According to r²SCAN, the 11 O atoms (those within 4 Å of the defect) at an O vacancy (charge 0; the missing O was bonded to 4 In; nearest metals In at 2.0 Å, In at 2.2 Å, In at 2.5 Å, In at 2.5 Å and In at 3.4 Å) in am-In2O3 (remark: not checked against measurements; a learned potential made the glass; it may ionize in a larger cell) has a mean initial-state O 1s binding-energy shift (relative to the same atoms without the defect) of 0.18 eV.
At the r²SCAN level, the 12 O atoms (those within 4 Å of the defect) at an O vacancy (charge +2; the missing O was bonded to 4 In; nearest metals In at 2.3 Å, In at 2.7 Å, In at 2.7 Å, In at 2.8 Å and In at 3.4 Å) in amorphous In-Zn oxide (In:Zn = 5:1) (remark: not checked against measurements; a learned potential made the glass; without the cell's charged background, about 0.2 eV higher per unit of positive charge) shows a mean initial-state O 1s binding-energy shift (relative to the same atoms without the defect) of 0.22 eV.
At the r²SCAN level, the 14 non-hydroxyl O atoms (those within 4 Å of the defect) at interstitial H (charge +1; as a hydroxyl; nearest metals Ga at 2.4 Å, Ga at 2.5 Å, Ga at 2.7 Å, Ga at 3.1 Å and Ga at 3.4 Å) in amorphous Ga-Zn oxide (Ga:Zn = 5:1) (remark: not checked against measurements; a learned potential made the glass; includes a lasting rearrangement of the glass; without the cell's charged background, about 0.2 eV higher per unit of positive charge) shows a mean initial-state O 1s binding-energy shift (relative to the same atoms without the defect) of 0.07 eV.
According to r²SCAN, the 12 non-hydroxyl O atoms (those within 4 Å of the defect) at interstitial H (charge -1; as a hydroxyl; nearest metals Ga at 2.3 Å, Ga at 2.5 Å, Ga at 2.6 Å, Zn at 2.6 Å and In at 2.6 Å) in amorphous 2:1:2 indium-gallium-zinc oxide (remark: not checked against measurements; a learned potential made the glass; metals trap two of the electrons, and in HSE06 such forms are almost never as stable as charge +1; includes a lasting rearrangement of the glass; without the cell's charged background, about 0.2 eV higher per unit of positive charge) has a mean initial-state O 1s binding-energy shift (relative to the same atoms without the defect) of -0.10 eV.
According to r²SCAN, the 16 O atoms (those within 4 Å of the defect) at an O vacancy holding two H (charge 0; as two H on metals; the missing O was bonded to 3 In and 1 Zn; nearest metals In at 1.7 Å, Zn at 2.3 Å, In at 2.4 Å, In at 2.7 Å and In at 3.6 Å) in amorphous oxide of In and Zn in the atomic ratio 1:3 (remark: not checked against measurements; a learned potential made the glass) has a mean initial-state O 1s binding-energy shift (relative to the same atoms without the defect) of -0.07 eV.
According to r²SCAN, the 11 O atoms (those within 4 Å of the defect) at an O vacancy (charge +2; the missing O was bonded to 1 In and 2 Ga; nearest metals In at 1.9 Å, Ga at 2.0 Å, Ga at 2.6 Å, Ga at 2.7 Å and In at 3.3 Å) in amorphous In-Ga oxide (In:Ga = 1:5) (remark: not checked against measurements; a learned potential made the glass; includes a lasting rearrangement of the glass; without the cell's charged background, about 0.2 eV higher per unit of positive charge) has a mean initial-state O 1s binding-energy shift (relative to the same atoms without the defect) of 0.30 eV.
At the r²SCAN level, the 12 non-hydroxyl O atoms (those within 4 Å of the defect) at interstitial H (charge -1; as a hydroxyl; nearest metals Ga at 2.3 Å, Ga at 2.3 Å, Ga at 2.7 Å, In at 2.8 Å and In at 2.9 Å) in amorphous 2:3:1 indium-gallium-zinc oxide (remark: not checked against measurements; a learned potential made the glass; metals trap two of the electrons, and in HSE06 such forms are almost never as stable as charge +1; without the cell's charged background, about 0.2 eV higher per unit of positive charge) shows a mean initial-state O 1s binding-energy shift (relative to the same atoms without the defect) of 0.00 eV.
According to r²SCAN, the 10 O atoms (those within 4 Å of the defect) at an O vacancy (charge +2; the missing O was bonded to 3 In and 1 Zn; nearest metals Zn at 2.1 Å, In at 2.3 Å, In at 2.4 Å, In at 2.6 Å and Ga at 3.8 Å) in amorphous 3:1:1 indium-gallium-zinc oxide (remark: not checked against measurements; a learned potential made the glass; without the cell's charged background, about 0.2 eV higher per unit of positive charge) has a mean initial-state O 1s binding-energy shift (relative to the same atoms without the defect) of 0.35 eV.
According to r²SCAN, the 13 O atoms (those within 4 Å of the defect) at an O vacancy (charge 0; the missing O was bonded to 1 Ga and 3 Zn; nearest metals Zn at 1.5 Å, Ga at 1.7 Å, Zn at 2.2 Å, Zn at 2.2 Å and Zn at 3.3 Å) in amorphous oxide of Ga and Zn in the atomic ratio 1:2 (remark: not checked against measurements; a learned potential made the glass) has a mean initial-state O 1s binding-energy shift (relative to the same atoms without the defect) of 0.01 eV.
According to r²SCAN, the 20 O atoms (those within 4 Å of the defect) at an O vacancy with one H 3.3 Å away (charge -1; as H on metal; the missing O was bonded to 2 Ga and 1 Zn; the metals nearest to the vacant site are Ga at 1.6 Å, In at 2.0 Å, Ga at 2.2 Å, Zn at 3.3 Å and In at 3.7 Å) in amorphous 10:1:1 indium-gallium-zinc oxide (remark: not checked against measurements; a learned potential made the glass; it may ionize in a larger cell; metals trap two of the electrons, and in HSE06 such forms are almost never as stable as charge +1; includes a lasting rearrangement of the glass; without the cell's charged background, about 0.2 eV higher per unit of positive charge) has a mean initial-state O 1s binding-energy shift (relative to the same atoms without the defect) of -0.04 eV.
According to r²SCAN, the 16 O atoms (those within 4 Å of the defect) at an O vacancy with one H 2.8 Å away (charge -1; as H on metal; the missing O was bonded to 2 Ga and 2 Zn; the metals nearest to the vacant site are Ga at 1.5 Å, Ga at 1.6 Å, Zn at 2.5 Å, Zn at 2.8 Å and Ga at 3.6 Å) in amorphous InGaZnO4 of low density (5.24 g/cm³) (remark: not checked against measurements; a learned potential made the glass; metals trap two of the electrons, and in HSE06 such forms are almost never as stable as charge +1; without the cell's charged background, about 0.2 eV higher per unit of positive charge) has a mean initial-state O 1s binding-energy shift (relative to the same atoms without the defect) of -0.17 eV.
According to r²SCAN, the 15 non-hydroxyl O atoms (those within 4 Å of the defect) at an O vacancy holding two H (charge +2; as one H on metal and a hydroxyl; the missing O was bonded to 2 In and 2 Zn; nearest metals Zn at 1.9 Å, Zn at 1.9 Å, In at 2.6 Å, In at 2.9 Å and Zn at 3.3 Å) in amorphous In-Zn oxide (In:Zn = 1:5) (remark: not checked against measurements; a learned potential made the glass; without the cell's charged background, about 0.2 eV higher per unit of positive charge) has a mean initial-state O 1s binding-energy shift (relative to the same atoms without the defect) of 0.04 eV.
At the r²SCAN level, the 12 non-hydroxyl O atoms (those within 4 Å of the defect) at interstitial H (charge -1; as a hydroxyl; nearest metals Ga at 2.3 Å, Zn at 2.6 Å, In at 2.7 Å, Ga at 2.8 Å and In at 2.8 Å) in amorphous 3:1:2 indium-gallium-zinc oxide (remark: not checked against measurements; a learned potential made the glass; it may ionize in a larger cell; metals trap two of the electrons, and in HSE06 such forms are almost never as stable as charge +1; without the cell's charged background, about 0.2 eV higher per unit of positive charge) shows a mean initial-state O 1s binding-energy shift (relative to the same atoms without the defect) of -0.09 eV.
According to r²SCAN, the 17 O atoms (those within 4 Å of the defect) at an O vacancy holding two H (charge 0; as two H on metals; the missing O was bonded to 1 Ga and 3 Zn; nearest metals Zn at 1.7 Å, Zn at 2.0 Å, Ga at 2.3 Å, Zn at 2.9 Å and Ga at 3.2 Å) in amorphous 1:3:2 indium-gallium-zinc oxide (remark: not checked against measurements; a learned potential made the glass) has a mean initial-state O 1s binding-energy shift (relative to the same atoms without the defect) of -0.04 eV.